Simulation summary

orthorhombic ordered MgS₀.₆Te₀.₂Se₀.₂ (Imm2) | PBEsol | polycrystalline P-wave velocity 5.958 km/s | transverse sound velocity vt of the polycrystalline aggregate 3.553 km/s | Debye temperature from elastic constants 434.0 K
orthorhombic AlFeN₂V₆ (Amm2) | PBEsol | polycrystalline P-wave velocity 7.489 km/s | transverse sound velocity vt of the polycrystalline aggregate 3.818 km/s | Debye temperature from elastic constants 568.8 K
cubic CoGaIrSc (F-43m) | PET-OMat-S (machine-learned potential) | polycrystalline P-wave velocity 5.018 km/s | transverse sound velocity vt of the polycrystalline aggregate 2.599 km/s | Debye temperature from elastic constants 355.3 K
orthorhombic La₂LiMgRh₂Si₄ (C222) | PBEsol (remark: doubtful: it relaxed to a cell whose proportions differ from the given one's by over 8%) | polycrystalline P-wave velocity 5.558 km/s | transverse sound velocity vt of the polycrystalline aggregate 3.023 km/s | Debye temperature from elastic constants 383.8 K
Al4TeS3Se2 (Cm) | PBEsol | polycrystalline P-wave velocity 3.986 km/s | transverse sound velocity vt of the polycrystalline aggregate 2.303 km/s | Debye temperature from elastic constants 256.4 K
triclinic ordered CsTiTe₀.₅Se₁.₅ (P1) | PBEsol | polycrystalline P-wave velocity 2.319 km/s | transverse sound velocity vt of the polycrystalline aggregate 1.229 km/s | Debye temperature from elastic constants 124.3 K
cubic AgCo₄Nb (F-43m) | LDA | polycrystalline P-wave velocity 6.151 km/s | transverse sound velocity vt of the polycrystalline aggregate 3.242 km/s | Debye temperature from elastic constants 474.0 K
monoclinic ordered Ga₀.₂In₀.₈As₀.₂P₀.₂Sb₀.₆ (Pm) | PET-MAD-S 1.6 (machine-learned potential) | polycrystalline P-wave velocity 3.854 km/s | transverse sound velocity vt of the polycrystalline aggregate 2.081 km/s | Debye temperature from elastic constants 221.4 K